Simulation summary

## solid Mn2(C8H20O4Sb)4, molecular crystal, space group P-1, 1 formula unit per primitive cell
rev-vdW-DF2 results
average Mn–O bond length: 2.184 Å
closest intermolecular Sb···H contact: 3.18 Å
closest intermolecular O···H contact: 2.28 Å
shortest intermolecular d(H···H): 2.18 Å